Computed values

1. Cu1 Ni2 Ru1 (space group #160), (11-20) facet, film 6.4 angstroms in thickness: BLYP mean density of states in a window of roughly ±0.2 eV centred on E_F 1.384 states/eV per atom, spin polarization P close to the Fermi level -29.58 %, maximum local spin moment 0.617 Bohr magnetons
2. MoSi2 (space group Pnma), (001) surface, 16.7 Å film: WC mean density of states in a window of roughly ±0.2 eV centred on E_F 0.188 states/eV per atom
3. As1 S2 Y3 (space group #164): r2SCAN mean density of states in a window of roughly ±0.2 eV centred on E_F 0.362 states/eV per atom
4. Cu2 Mg1 Zn4 (space group #139), (101) facet, film 7.7 angstroms in thickness: LDA mean density of states in a window of roughly ±0.2 eV centred on E_F 0.370 states/eV per atom